With DFT-r2SCAN, we obtain for ErWB₄ [#191] a formation energy per atom of -0.54 eV atom⁻¹.
Calculations on KBa2InTe3 [R3m] with r2SCAN+rVV10 yield a formation energy per atom of -1.45 eV atom⁻¹.
Calculations on VO(AsO₄) [#85] (temperature: 300) with Boltzmann equation in the hybrid HSE06+D3 yield a HSE06-BTE ⟨κl⟩ at 300 K of 8.89 W m⁻¹ K⁻¹, a min. principal κL (300 K, BTE, HSE06) of 3.41 W m⁻¹ K⁻¹, an anisotropy factor κ_lat(max)/κ_lat(min) at T = 300 K from the BTE with the HSE06 hybrid functional of 3.42, an average phonon linewidth-to-frequency ratio at 300 K from the Boltzmann transport equation with HSE06 of 1.64 % and a relative coherence contribution to the lattice thermal conductivity at 300 K (BTE, HSE06) of 3.95 %.
Calculations on Be₅ZnAs₂Se₃ [#44] with r2SCAN+rVV10 yield a calculated density of 4.45 g cm⁻³, a decomposition energy ΔEd (compound minus competing phases) of 47 meV atom⁻¹ and an energy of cohesion of 3.77 eV atom⁻¹.
With DFT-r2SCAN, we obtain for CdZn₂P₂ [#164] a theoretical energy gap of 0.00 eV.
With phonons alone in r2SCAN, at 300 K, we obtain for DyZrB₄ [#191] a r2SCAN electron mean free path at 300 K of 15.2 nm.
Calculations on AlSeBr [#160] with the Wannier-Mott model (on r2SCAN's masses and permittivity) yield an exciton binding energy Eb (Wannier–Mott model) of 0.143 eV and an effective Bohr radius of the Mott-Wannier exciton of 11.9 Å.
Calculations on Ta₄ReC₄ [#87] with phonons alone in r2SCAN, at 300 K yield a r2SCAN electron mean free path at 300 K of 3.6 nm.